Compound, Space group, Case, Method, Remark, A_iso(¹⁷⁷Hf) [MHz], ¹⁷⁷Hf anisotropic hyperfine parameter b (A∥ = a + 2b) [MHz]
orthorhombic hafnium oxide, "Pca21, orthorhombic", "carbon at the oxygen position neighboring scandium at the hafnium position, charge 0, spin 1/2, on the O site with 3 Hf at a mean 2.10 Å, about C1 symmetry, nucleus: Hf with 7 O at 2.03 to 2.25 Å, 4.64 Å from the atom with the most spin", PBEsol on HSE06 geometries, this charge is never the stable one; the electron may be partly the host's own; the isotropic part lacks core polarization, 11.4, 0.61